DFT results

Formula & Space group & System & Functional & Result \\
\hline
Ba$_{2}$ZnO$_{3}$ & No. 15 & neutral O-site vacancy (site 3 of 4), relative to the pure elements, supercell of 24 atoms & PBEsol & defect formation enthalpy ΔH$_{f}$ 4.17 eV \\
B31 MnP(001) slab & - & t$_{film}$ = 5.8 Å & PBE & density of states within about 0.2 eV of the Fermi energy 0.824 states/eV per atom; spin polarization P close to the Fermi level -37.17 %; maximum site-projected spin moment 2.287 μ_B \\